DFT results

| Crystal | Space group | Theory | Result |
|---|---|---|---|
| VHg2CsBr8 | P-1 | r²SCAN+rVV10 | n-type DOS effective mass 14 m₀; CB effective density of states at room temperature 1.4e+21 cm⁻³; splitting between the lowest CB and the next like-spin CB 0.81 eV; effective mass of holes 7.4 m₀; m*_DOS,h 4.6 m₀; Nv at room temperature 2.5e+20 cm⁻³ |
| CuRbAsCl6 | C2 | r²SCAN+rVV10 | n-type DOS effective mass 6.3 m₀; CB effective density of states at room temperature 3.9e+20 cm⁻³; splitting between the lowest CB and the next like-spin CB 2.72 eV; energy distance to the bottom of the conduction band of opposite spin 2.78 eV; effective mass of holes 13 m₀; m*_DOS,h 9.5 m₀ |